ordered ZnTe₀.₁₂₅Se₀.₈₇₅ (space group F4̄3m, no. 216) / Boltzmann equation in the hybrid HSE06 / lattice thermal conductivity anisotropy ratio κ_max/κ_min at room temperature (BTE, HSE06) 1.00 / lattice contribution to the thermal conductivity at room temperature, minimized over direction (Boltzmann equation, HSE06 hybrid functional) 12.72 W/(m·K) / mean frequency-normalised phonon linewidth at room temperature from HSE06 Boltzmann transport 0.94 % / directionally averaged HSE06 κL at room temperature 12.7 W/(m·K)
SrLa₄Pb₂GeBi (space group C2/m, no. 12), (010) surface plane / r2SCAN / specific surface energy 0.85 J/m^2
Cu₄TiTeSe₃ (space group R3m, no. 160), temperature: 300 / Boltzmann equation in PET-MAD, on a structure that the potential relaxed and DFT didn't / mean LTC at room temperature (phonon Boltzmann equation, machine-learned force field) 1.48 W/(m·K) / phonon thermal conductivity in the direction of highest conductivity at room temperature from Boltzmann transport calculations with an ML potential 1.58 W/(m·K) / lattice thermal conductivity along the least conductive direction at room temperature (BTE, machine-learned potential) 1.28 W/(m·K) / ratio of maximum to minimum directional lattice thermal conductivity at room temperature from the Boltzmann transport equation with a machine learning interatomic potential 1.23 / mean phonon thermal conductivity κph at room temperature for isotopically pure material (Boltzmann transport, machine-learned force field) 1.48 W/(m·K) / avg. phonon linewidth/frequency (300 K, BTE, ML potential) 4.40 %
BaAgN (barium silver nitride) (space group P4₂/mmc, no. 131) / r2SCAN+rVV10 / rigidity modulus 30 GPa / E 80 GPa
Y2AlMoO6 (space group P21/c) / HSE06, on the structure from r2SCAN+U / electronic part of the relative permittivity (εel) 4.28
GeS₂ (space group P4̄m2, no. 115) / r2SCAN+rVV10 / theoretical direct gap Eg^dir 1.50 eV
kesterite Cu₂ZnGeS₄ (space group I4̄, no. 82) / Boltzmann transport with scattering in proportion to the density of states (r2SCAN's bands fitted to HSE06's, with spin-orbit coupling) / Seebeck coefficient α with DOS-proportional scattering at an n-type doping level of 10²¹ cm⁻³ and 600 K 16 μV K⁻¹ / Seebeck coefficient at 600 K and a hole concentration of 10²¹ cm⁻³ with a scattering rate proportional to the density of states 73 μV K⁻¹
intermetallic Ta₂CuZn₃ (space group P6₃/mmc, no. 194) / r2SCAN / density ρ 12.05 g cm⁻³ / ΔE vs. competing phases 41 meV per atom / crystal binding energy relative to isolated atoms 4.11 eV/atom / density of states at the Fermi energy 0.82 per eV per atom
Sc₄SbTeBr₄ (space group P2/m, no. 10), (001) surface plane / r2SCAN / specific surface energy 0.02 J/m^2
LiGeAsO₅ (space group C2/m, no. 12), temperature: 300 / HSE06 / c-axis lattice thermal conductivity at room temperature from the Boltzmann transport equation with HSE06 1.31 W/(m·K)
HgGa₂Si₆S₂ (space group P3̄m1, no. 164) / r2SCAN+rVV10 / density ρ 3.92 g cm⁻³ / crystal binding energy relative to isolated atoms 4.04 eV/atom
Ba₂MoO₅ (barium molybdenum oxide) (space group P4mm, no. 99) / r2SCAN / electronic part of the relative permittivity (εel) 3.75 / minimum optical phonon frequency at q = 0 59 cm-1 / highest zone-centre phonon wavenumber with the longitudinal-optical (LO) correction 864 cm-1 / average frequency of the IR-active modes 124 cm-1
Li₃Nb₃MoRu₄Ge₄ (space group R3m, no. 160) / HSE06 / heat of formation -0.53 eV/atom
Ba(IO₃)₂·H₂O (space group P1̄, no. 2) / r2SCAN+rVV10 / density ρ 4.82 g cm⁻³ / ΔE vs. competing phases -6 meV per atom / crystal binding energy relative to isolated atoms 3.65 eV/atom [experiment: Ba(IO3)2(H2O) (monoclinic, C2/c): density 4.66 g/cm³]
FeF4 (space group Fdd2), gap: HSE06, wavelength: 193, thickness: 500 / r2SCAN+U with independent particles and HSE06's gap / polarization-dependent absorption edge shift 0.32 eV / linear absorption coefficient at a wavelength of 193 nm 129.84 per μm / maximum theoretical power conversion efficiency (PCE) of a solar absorber layer 500 nm thick 1.2 % / ion-clamped dielectric constant within the independent-particle approximation (IPA) 3.26 / Abbe coefficient 15.6
In₃SnN₄ (indium tin nitride) (space group P4̄3m, no. 215) / r2SCAN, from the Fermi surface / average Drude plasma frequency 3.43 eV